DFT results

formula, system, theory, remark, result
a-SiO₂ with a surface OH coverage of 4.1 per nm², "reaction O-H* + RuCpEt(CO)2 → O-RuEt(CO)2* + CpH (RuCpEt(CO)2 = dicarbonyl(cyclopentadienyl)(ethyl)ruthenium) at a full inhibitor layer of acetic acid (bound by AcOH + OH* → C2H3O2* + H2O; 3.4 per nm²), supercell area of 1.45 nm²", r2SCAN+rVV10, not checked against measurements; one patch of a glass that a learned potential made; the slab has a lower form, "saddle-point energy relative to the isolated reactants 1.71 eV; E_a from the adsorbed state 2.44 eV; shift of the transition-state energy by the inhibitor, inhibited less uninhibited surface, each at its best site 1.21 eV; adsorbed-product state energy with respect to the isolated reactants 0.65 eV; ΔE, separated reactants → separated products 0.89 eV"
bare TiN(100), "reaction Y(MeCp)3 → C18H20Y* + H* (by C-H scission, on the surface's metal atoms; Y(MeCp)3 = tris(methylcyclopentadienyl)yttrium) at a full inhibitor layer of aniline (bound by aniline → C6H6N* + ½ H2; 4.5 per nm²), less one molecule per cell,, 1.78 nm² cell, gas at 10 Pa", transition-state theory on optB88-vdW//r2SCAN+rVV10, not checked against measurements; a higher saddle may lie on the way; no saddle was found; the products lie above the transition state; with estimated vibrations, log10 of the reactive sticking coefficient at 250 °C -11.5
amorphous HfO₂ slab terminated by 6.7 F per nm², "MoCl5 adsorbed on a full inhibitor layer of (dimethylamino)trimethylsilane (bound by SiMe3(NMe2) + F* → C2H6N* + SiC3H9F; 2.5 per nm²), 1.19 nm² periodic slab, gas held at 10 Pa", transition-state theory on rev-vdW-DF2//r2SCAN+rVV10, not checked against measurements; one patch of a glass that a learned potential made; the slab has a lower form; with estimated vibrations, "log10 of the equilibrium site occupancy (fraction of sites) by the intact molecule at 400 °C, neglecting reactions -7.7"
pristine Ru(0001), "reaction SiH2(NEt2)2 → SiH(NEt2)2* + H* (SiH2(NEt2)2 = bis(diethylamino)silane) at a full inhibitor layer of butanethiol (bound by BuSH → C4H9S* + ½ H2; 5.7 per nm²), supercell area of 1.57 nm²", optB88-vdW//r2SCAN+rVV10, "not checked against measurements; a surface atom is drawn up, over an unknown barrier; from a constrained structure, not a true saddle; the inhibitors move aside, over an unknown barrier", saddle-point energy relative to the isolated reactants 5.02 eV; E_a from the adsorbed state 5.84 eV
pristine W(110), "H2O adsorbed on a full inhibitor layer of butyltrihydroxysilane (bound by Si(nBu)(OH)3 → SiC4H11O3* + ½ H2; 5.4 per nm²), supercell area of 1.48 nm²", transition-state theory on rev-vdW-DF2//r2SCAN+rVV10, r2SCAN+rVV10 missed its lab check on layers' densities and losses; includes a rearrangement of the surface, "Arrhenius activation energy of molecular desorption at 250 °C 0.59 eV; 150 °C rate constant for desorption as the intact molecule, as log10(k/s⁻¹) 9.9; 250 °C rate constant for desorption as the intact molecule, as log10(k/s⁻¹) 11.2; 350 °C rate constant for desorption as the intact molecule, as log10(k/s⁻¹) 12.1; 450 °C rate constant for desorption as the intact molecule, as log10(k/s⁻¹) 12.8"